DFT results

Formula & Symmetry & System & Theory & Remark & Distance from the Pt atom to its nearest neighbour, P (charge +1) [Å] & Displacement of the Pt atom from the lattice site (charge +1) [Å] & Distance from the Pt atom to its nearest neighbour, P (charge 0) [Å] & Displacement of the Pt atom from the lattice site (charge 0) [Å] & Distance from the Pt atom to its nearest neighbour, P (charge -1) [Å] & Displacement of the Pt atom from the lattice site (charge -1) [Å] \\
\hline
cubic ordered Ga0.75Al0.25P & P-43m, #215 & Pt_Ga, chemically ordered alloy & r²SCAN & this charge state isn't settled & 2.31 & 0.20 & 2.35 & 0.00 & 2.33 & 0.17 \\